Crystal & Space group & System & Functional & Remark & Result \\
\hline
Rb₂LiIrBr₆ & No. 164 & - & TM & - & V/N 28.7 A^3/atom \\
MgCu₄Zn₂Ga & No. 123 & - & LDA & doubtful: it includes the strain energy of another functional's geometry & enthalpy of formation -0.10 eV atom⁻¹ \\
TiSnS₄ & No. 164 & +1.5% (0001) biaxial strain & MACE-MPA-0+D3(BJ) (machine-learned potential) & - & V/N 20.7 A^3/atom \\
ScIn₂N₃ & No. 156 & - & WC & doubtful & mh* (harmonic average over directions) 0.693 m₀ \\
CuGa₃As₂Te₂ & No. 115 & - & r2SCAN & without LO-TO splitting & ω_max(Γ) 258 cm^-1 \\
Ba₂TlNbO₆ & No. 225 & - & SevenNet-l3i5 (machine-learned potential) & - & polycrystalline P-wave velocity 5.155 km s⁻¹; speed of sound (shear waves, polycrystal) 2.729 km s⁻¹; Debye temperature (elastic) 362.5 K \\
Ga₃AlSbP₃ & No. 6 & - & r2SCAN+rVV10 & - & mh* (harmonic average over directions) 0.217 m₀ \\
BiInSb2Te6 & Cm & - & rVV10 & - & enthalpy of formation -0.17 eV atom⁻¹ \\
LaNiO₄ & No. 2 & -2% strain applied along the [001] axis & PBEsol & - & frequency of the lowest Γ-point optical mode (negative values denote imaginary frequencies) 98.15 cm^-1 \\
Ti₂NbV₂Fe & No. 12 & biaxially strained by -4.5% in the (100) plane, cell otherwise fixed & r2SCAN & - & average nearest-neighbor distance 2.487 angstrom; shortest Ti–X distance (X in the first shell) 2.719 angstrom; maximum distance from Ti to its first-shell neighbors 3.052 angstrom \\
Al₃GaP₂Bi₂ & No. 5 & - & mBEEF & doubtful & average electron effective mass 0.09 m₀ \\
Zr₄S₂Se₅Te & No. 156 & in the unit cell of Sn₄S₂Se₅Te & rVV10 & - & N(E) within ~0.4 eV of EF 0.296 states/eV per atom \\
ZrSn₂O₆ & No. 162 & - & HSE06 & - & theoretical band-gap energy 5.03 eV \\
VMo₄ & No. 166 & - & MGGAC & - & N(E) within ~0.2 eV of EF 0.516 states/eV per atom \\
NiRe2O8 & P-3m1 & +3% biaxial strain in the (0001) plane, other dimensions held & HSE06 & - & theoretical band-gap energy 5.11 eV \\
MgZrIrMn & F-43m & - & MS2 & doubtful: it includes the strain energy of another functional's geometry & enthalpy of formation -0.31 eV atom⁻¹ \\
CsBeCl3 & Cmc21 & - & MS2 & - & mh* (harmonic average over directions) 2.411 m₀ \\
Y₃LuO₆ & No. 156 & - & HSE06 & - & theoretical band-gap energy 5.80 eV \\
fcc Cu & - & under uniaxial strain of +2% in the [110] direction, other dimensions fixed & EAM (force field) & - & elastic strain energy 3.155 meV per atom; uniaxial stress σ (positive in tension) 4.198 GPa \\
CaSc₂Au₃ & No. 123 & - & PBEsol & - & V/N 20.1 A^3/atom \\
IrAsTe & No. 29 & - & HSE06 & - & theoretical band-gap energy 1.35 eV \\
HfSiCSn & P3m1 & on the lattice of GeSiCSn & MACE-MPA-0 (machine-learned potential) & without LO-TO splitting & ω_max(Γ) 607 cm^-1 \\
BaSrAgZn & No. 160 & - & HSE12+SOC & doubtful & ⟨vF⟩ 5.121 10⁵ m/s \\
KN3 & R-3m & +6.75% shear strain between [1-100] and [11-20] & HSE06+BSE & - & EB of the lowest-lying direct exciton 3.982 eV; lowest bright exciton energy 4.481 eV \\
Sn3S2Se2Te2 & P3m1 & - & PET-OMAD-S (machine-learned potential) & doubtful: it includes the strain energy of another functional's geometry & enthalpy of formation -0.25 eV atom⁻¹ \\
ordered ZrS₁.₅Te₀.₅ & No. 156 & - & rVV10 & without LO-TO splitting & ω_max(Γ) 314 cm^-1 \\
ZnAl₂SnO₆ & No. 164 & +0.8% (0001) biaxial strain & rev-vdW-DF2 & - & V/N 11.4 A^3/atom \\
SnZnTe₂ & No. 160 & 1 GPa & rVV10 & - & theoretical band-gap energy 0.20 eV \\
InAl₅P₄As₂ & No. 156 & - & PBEsol & - & theoretical band-gap energy 0.49 eV \\
Mg₂CdZnTe₄ & No. 25 & - & LDA & - & V/N 31.7 A^3/atom \\
ZnPbP₂ & No. 122 & - & r2SCAN & - & frequency of the lowest Γ-point optical mode (negative values denote imaginary frequencies) 63.10 cm^-1 \\
Cu₂YBiO₆ & No. 146 & - & PBEsol+DMFT & - & largest paramagnetic-state d-shell local moment at long times 0.127 Bohr magnetons; largest instantaneous d-shell magnetic moment 0.947 Bohr magnetons; ratio of the quasiparticle effective mass to the band mass 1.331 \\